Compound	Space group	Case	Functional	Remark	Electron affinity [eV]	observed
orthorhombic Ga$_{2}$InAs$_{3}$	Imm2, orthorhombic	(100) facet, 4.1 Å film	LDA	-	3.9	-
orthorhombic PdLi$_{2}$O$_{2}$	Immm, orthorhombic	(010) facet, 3.8 Å film	PBE	-	2.5	-
rock-salt ScN	Fm-3m	(001) surface, 11.3 Å film	r²SCAN+D3(BJ)-ATM	-	3.3	-
tetragonal ThCl$_{4}$	I4$_{1}$/amd, tetragonal	(110) facet, 17.9 Å film	HSEsol	doubtful: the k-points may have missed a band edge, or a crossing of bands	3.9	-
trigonal ordered GaSe$_{0.5}$S$_{0.5}$	P3m1, trigonal	atomically thin sheet, 3 layers	PBE+D3(BJ)	doubtful	4.1	-
orthorhombic Ta$_{2}$O$_{5}$	Cmmm, orthorhombic	(010) facet, 13.0 Å film	PBE	-	4.5	Ta2O5 (phase not stated): electron affinity 3.3 eV
trigonal ordered Mg$_{0.5}$Zn$_{0.5}$S$_{0.5}$Se$_{0.5}$	P3m1, trigonal	(11$\bar{2}$0) facet, 10.1 Å film	RPBE+D3	-	3.4	-
orthorhombic CdSbS$_{2}$Cl	Pnma, orthorhombic	(001) facet, 12.8 Å film	PBE	-	4.5	-
tetragonal ordered In$_{0.8}$Ga$_{0.2}$P$_{0.2}$As$_{0.8}$	I$\bar{4}$m2, tetragonal	(100) facet, 6.3 Å film	AM05	-	4.4	-
tetragonal ZrGeO$_{4}$	I$\bar{4}$m2, tetragonal	(100) facet, 7.7 Å film	r²SCAN+rVV10	-	3.7	-
monoclinic Ga$_{3}$As$_{2}$Sb	C2, monoclinic	(100) facet, 6.2 Å film	PBEsol	-	4.8	-
trigonal Na$_{2}$BaS$_{2}$	P$\bar{3}$m1, trigonal	(11$\bar{2}$0) facet, 9.1 Å film	r2SCAN	-	1.5	-
rhombohedral Bi$_{2}$Te$_{2}$Se	R$\bar{3}$m, rhombohedral	atomically thin sheet, 2 layers	r²SCAN+D3(BJ)	-	4.5	-
hexagonal Ga$_{3}$NO$_{3}$	P6$_{3}$/m, hexagonal	(0001) facet, 7.8 Å film	HSE06@PBE	-	4.3	-
trigonal SnO$_{2}$	P3$_{2}$21, trigonal	(0001) facet, 8.3 Å film	r2SCAN	-	5.4	SnO2 (P42/mnm): electron affinity 4.3 eV
cubic BAs	F-43m	(110) surface, 6.8 Å film	PBEsol	-	4.9	-
ordered InTe$_{0.75}$S$_{0.25}$	-	atomically thin sheet	HSE06	doubtful	4.0	-
tetragonal ordered Cd$_{0.2}$Hg$_{0.8}$Te	I$\bar{4}$m2, tetragonal	(100) facet, 7.1 Å film	PBE	-	4.2	-
BiSbSe$_{3}$	-	atomically thin sheet	HSEsol	doubtful	5.2	-
rhombohedral AlGaO$_{3}$	R$\bar{3}$, rhombohedral	(11$\bar{2}$0) facet, 7.4 Å film	PBE0@PBE	-	4.1	-
monoclinic In$_{2}$Si$_{2}$O$_{7}$	C2/m, monoclinic	(110) facet, 15.7 Å film	PBE	-	5.0	-
Sr2PbSn3O6	-	sheet	r2SCAN	doubtful	0.7	-
rhombohedral Sb$_{2}$SeTe$_{2}$	R3m, rhombohedral	atomically thin sheet, 3 layers	vdW-DF-cx	doubtful	5.2	-
tetragonal PdCs$_{2}$I$_{6}$	I4/mmm, tetragonal	(100) facet, 9.2 Å film	HSE06@PBE	-	4.8	-